With r2SCAN with HSE06 band edges, we obtain for Ag on Zr's site in Pb2ZrTiO6 [R3m] (remark: less sure for a partly filled d or f shell; a charge may not be stable; the host's gap is unsure) a transition level (+4/+3) above Ev of 0.00 eV and a transition level (+4/+3) below Ec of 3.88 eV.

Calculations on O adatom on free-standing monolayer SnO with rev-vdW-DF2 (remark: at one charge the adatom has sunk in, nearly as a split interstitial; such values missed their lab check) yield a transition level (0/-2) above Ev of 2.07 eV, a transition level (0/-2) below Ec of 0.98 eV and a Fermi-level position of the 0/-2 charge-state transition, with the vacuum level as zero of -3.51 eV.

With DFT-r2SCAN, we obtain for a vacant F site in Ca1 F2 [Fm-3m, #225] (total spin moment of 1 μB in the 0 charge state and 0 μB in the -1 charge state) (remark: this method missed its lab check) an acceptor level (0/-1) above Ev of 7.49 eV and an acceptor level (0/-1) below Ec of 0.54 eV.

Calculations on substitutional O on the Sb site in Al1 Ga1 Sb2 [P-4m2, #115] (chemically ordered alloy) with DD-RSH-CAM (remark: spin-orbit coupling matters here, and is left out; this method missed its lab check) yield a transition level (+1/-1) above Ev of 0.54 eV and a transition level (+1/-1) below Ec of 0.62 eV.

Calculations on substitutional Sr on the B site in cubic BAs [F-43m, #216] with DFT-HSE06 (remark: not converged with the cell's size; not checked against measurements) yield a donor level (+1/0) above Ev of 0.37 eV and a donor level (+1/0) below Ec of 1.46 eV.

With DD-RSH-CAM, we obtain for substitutional Sn on the Se site in Mg1 Se8 Zn7 [F-43m, #216] (site 16e of an ordered alloy, 4 Zn neighbours, ⟨d⟩ = 2.47 Å) a double acceptor level (-1/-2) above Ev of 2.88 eV and a double acceptor level (-1/-2) below Ec of 0.33 eV.

With DFT-HSE06, we obtain for substitutional Y on the Hf site complexed with a vacant O site in monoclinic HfO₂ [P2₁/c, #14] (O site with Hf coordination number 3 and average bond distance 2.08 Å, supercell moment 0 μB for charge -1, 1 μB for charge -2) (remark: the pair isn't bound at some charges) a double acceptor level (-1/-2) above Ev of 5.60 eV and a double acceptor level (-1/-2) below Ec of 0.12 eV.

Calculations on substitutional Fe on the Ga site complexed with substitutional Zn on the Ga site in wurtzite GaN [P6₃mc, #186] (ground-state configuration in each charge state) with DD-r2SCAN (remark: its two charges lie on unlike sites or axes; not checked against measurements) yield an acceptor level (0/-1) above Ev of 0.90 eV, a ∂(ε(0/-1) − E_VBM)/∂P of 6 meV/GPa and a pressure coefficient of EC − ε(0/-1) of 31 meV/GPa.

Calculations on Sc on Hf's site next to W on Hf's site in HfZrO4 [Pc] (an ordered alloy, in its lowest form at each charge) with DFT-r2SCAN (remark: not checked against measurements) yield an acceptor level (0/-1) above Ev of 2.96 eV, a ∂(ε(0/-1) − E_VBM)/∂P of 13 meV/GPa and a pressure coefficient of EC − ε(0/-1) of 0 meV/GPa.

With HISS, we obtain for Mo on Ga's site in zinc-blende GaAs [F-43m] (net spin 2 μB at charge +1 and 1 μB at charge 0) (remark: the spin is unsure; this method missed its lab check) a donor level (+1/0) above Ev of 0.91 eV and a donor level (+1/0) below Ec of 0.81 eV.

Calculations on C on Si's site next to a vacancy of N in beta-Si3N4 [P63/m] (on the N site with 3 Si neighbours at a mean 1.74 Å, net spin 1 μB at charge 0 and 0 μB at charge -1, in a metastable form at charge 0) with DD-r2SCAN yield an acceptor level (0/-1) above Ev of 4.22 eV and an acceptor level (0/-1) below Ec of 2.73 eV.

Calculations on an adatom of Ga on free-standing monolayer 2H-MoS2 with DFT-HSE06 (remark: depends on the cell's size; such values missed their lab check) yield a donor level (+1/0) above Ev of 1.71 eV, a donor level (+1/0) below Ec of 0.51 eV and a Fermi-level position of the +1/0 charge-state transition, with the vacuum level as zero of -4.67 eV.

Calculations on substitutional C on the Zn site in Mg1 Se4 Zn3 [P-43m, #215] (chemically ordered alloy) with DD-RSH-CAM yield a double donor level (+2/+1) above Ev of 1.32 eV, a double donor level (+2/+1) below Ec of 2.05 eV, a transition level (-1/-3) above Ev of 3.07 eV and a transition level (-1/-3) below Ec of 0.30 eV.

With DFT-HSE06, we obtain for substitutional S on the C site complexed with a vacant Si site in 4H-SiC (on a hexagonal Si lattice site and a quasi-cubic C lattice site, total spin moment 1 μB in the +1 charge state and 2 μB in the 0 charge state) (remark: the spin is unsure; may be a broken-symmetry spin state) a donor level (+1/0) above Ev of 1.33 eV and a donor level (+1/0) below Ec of 1.81 eV.

With DFT-HSE06, we obtain for Cl on O's site in monoclinic ZrO2 [P21/c] (on the O site with 3 Zr neighbours at a mean 2.09 Å, net spin 1 μB at charge 0 and 0 μB at charge -1) an acceptor level (0/-1) above Ev of 5.13 eV and an acceptor level (0/-1) below Ec of 0.16 eV.

Calculations on Ir on Ba's site in rhombohedral BaTiO3 [R3m] with DD-RSH-CAM (remark: spin-orbit coupling matters here, and is left out; less sure for a partly filled d or f shell; a charge may not be stable) yield a donor level (+1/0) above Ev of 3.26 eV, a donor level (+1/0) below Ec of 1.94 eV, an acceptor level (0/-1) above Ev of 3.41 eV and an acceptor level (0/-1) below Ec of 1.78 eV.

With DFT-HSE06, we obtain for substitutional N on the O site in rhombohedral LaAlO₃ [R-3c, #167] (total spin moment of 0 μB in the +3 charge state and 1 μB in the +2 charge state, with a metastable structure in the +2 charge state) (remark: it has rearranged away from the named sites; one charge is never the lowest (negative U)) a triple donor level (+3/+2) above Ev of 4.40 eV and a triple donor level (+3/+2) below Ec of 1.07 eV.

With r2SCAN with HSE06 band edges, we obtain for substitutional Co on the Y site in YAG (Y₃Al₅O₁₂) (remark: less sure for a partly filled d or f shell; the host's gap may be too narrow; this method missed its lab check) a donor level (+1/0) above Ev of 0.92 eV, a donor level (+1/0) below Ec of 5.33 eV, an acceptor level (0/-1) above Ev of 2.23 eV, an acceptor level (0/-1) below Ec of 4.03 eV, a double acceptor level (-1/-2) above Ev of 5.69 eV and a double acceptor level (-1/-2) below Ec of 0.56 eV.

Calculations on substitutional Tc on the Ge site in rutile GeO₂ [P4₂/mnm, #136] (total spin moment of 1 μB in the +2 charge state and 2 μB in the +1 charge state) with DD-r2SCAN yield a double donor level (+2/+1) above Ev of 0.87 eV and a double donor level (+2/+1) below Ec of 4.13 eV.

With DFT-HSE06, we obtain for Ti on Ge's site in diamond-cubic Ge [Fd-3m] (remark: an unsure finite-size correction; spin-orbit coupling matters here, and is left out; less sure for a partly filled d or f shell; this method missed its lab check) an acceptor level (0/-1) above Ev of 0.40 eV and an acceptor level (0/-1) below Ec of 0.36 eV. Experimentally, Ge (Fd-3m) has a defect level above the valence band of 0.028 eV (for Ti, single acceptor, 0/-, substitutional, corrected for Poole-Frenkel effect, DLTS) and a defect level above the valence band of 0.028 eV (for Ti, single acceptor 0/-, substitutional, corrected for Poole-Frenkel effect, DLTS).

Calculations on Au at a substitutional site complexed with an interstitial Fe atom in diamond cubic Si [Fd-3m, #227] (ground-state configuration in each charge state) with DFT-HSE06 (remark: the spin is unsure) yield an acceptor level (0/-1) above Ev of 0.81 eV, a ∂(ε(0/-1) − E_VBM)/∂P of 6 meV/GPa and a pressure coefficient of EC − ε(0/-1) of -24 meV/GPa.

Calculations on an extra Ir atom in amorphous GeO2 (mean over cells' lowest sites) with DFT-r2SCAN (remark: not checked against measurements; a learned potential made the glass) yield a triple donor level (+3/+2) above Ev of 0.65 eV, a double donor level (+2/+1) above Ev of 1.17 eV, a donor level (+1/0) above Ev of 2.16 eV and an acceptor level (0/-1) above Ev of 2.83 eV.

With G0W0@r2SCAN + r2SCAN relaxation energies, we obtain for an interstitial Ni atom in zircon-type HfSiO₄ (remark: a lower state may be missing; less sure for a partly filled d or f shell; an unsure finite-size correction; the carriers may be the host's own; a charge may not be stable; the host's gap may be too narrow; not converged with the cell's size; not checked against measurements) a transition level (-2/-4) above Ev of 7.44 eV.

With DFT-r2SCAN, we obtain for substitutional P on the N site in 2H-AlN (total spin moment of 0 μB in the +2 charge state and 1 μB in the +1 charge state, with a metastable structure in the +2 charge state) (remark: one charge would lose its carrier to a band; this method missed its lab check) a double donor level (+2/+1) above Ev of -0.21 eV and a double donor level (+2/+1) below Ec of 5.12 eV.

Calculations on substitutional Pt on the Al site in α-Al₂O₃ (total spin moment of 0 μB in the +1 charge state and 1 μB in the 0 charge state) with DFT-r2SCAN (remark: this method missed its lab check) yield a donor level (+1/0) above Ev of 3.37 eV and a donor level (+1/0) below Ec of 3.78 eV.

Calculations on an interstitial Mn atom in hexagonal InN with r2SCAN with HSE06 band edges (remark: an unsure finite-size correction; a lower state may be missing; less sure for a partly filled d or f shell; a charge may not be stable; this method missed its lab check) yield a triple donor level (+3/+2) above Ev of 0.03 eV and a triple donor level (+3/+2) below Ec of 0.65 eV.

With DD-RSH-CAM, we obtain for substitutional W on the Al site in Al1 Ga3 P4 [P-43m, #215] (chemically ordered alloy) (remark: spin-orbit coupling matters here, and is left out; less sure for a partly filled d or f shell) a donor level (+1/0) above Ev of 1.29 eV, a donor level (+1/0) below Ec of 1.08 eV, an acceptor level (0/-1) above Ev of 1.77 eV and an acceptor level (0/-1) below Ec of 0.60 eV.

With DFT-HSE06, we obtain for substitutional Zn on the Al site in Al3 In1 P4 [P-43m, #215] (chemically ordered alloy) (remark: may be too deep; the host's gap may be too narrow; not checked against measurements) an acceptor level (0/-1) above Ev of 0.30 eV and an acceptor level (0/-1) below Ec of 2.11 eV.

Calculations on Ti on In's site next to a vacancy of In in bixbyite In2O3 [Ia-3] (on the In site with 6 O neighbours at a mean 2.18 Å and the In site with 6 O neighbours at a mean 2.19 Å, net spin 1 μB at charge -1 and 0 μB at charge -2, in a metastable form at charge -1) with DFT-r2SCAN (remark: one charge is never the lowest (negative U); this method missed its lab check) yield a double acceptor level (-1/-2) above Ev of 0.82 eV and a double acceptor level (-1/-2) below Ec of 0.85 eV.

With DD-RSH-CAM, we obtain for substitutional Er on the Cd site in Cd1 Mg3 Te4 [P-43m, #215] (chemically ordered alloy) (remark: spin-orbit coupling matters here, and is left out; a charge may not be stable; this method missed its lab check; 4f levels left out) a donor level (+1/0) above Ev of 3.15 eV, a donor level (+1/0) below Ec of 0.20 eV, an acceptor level (0/-1) above Ev of 3.24 eV and an acceptor level (0/-1) below Ec of 0.12 eV.

With DD-r2SCAN, we obtain for substitutional Ir on the Ga site in beta-Ga₂O₃ [C2/m, #12] (ground-state configuration in each charge state) (remark: not checked against measurements) a double donor level (+2/+1) above Ev of 1.62 eV, a ∂(ε(+2/+1) − E_VBM)/∂P of -2 meV/GPa and a pressure coefficient of EC − ε(+2/+1) of 47 meV/GPa.

With rev-vdW-DF2, we obtain for substitutional defect Bi_Mo in an unsupported 2H-MoTe₂ sheet one monolayer thick (remark: such values missed their lab check) a donor level (+1/0) above Ev of 0.00 eV, a donor level (+1/0) below Ec of 1.11 eV, a Fermi-level position of the +1/0 charge-state transition, with the vacuum level as zero of -5.08 eV, an acceptor level (0/-1) above Ev of 0.61 eV, an acceptor level (0/-1) below Ec of 0.50 eV and a Fermi-level position of the 0/-1 charge-state transition, with the vacuum level as zero of -4.47 eV.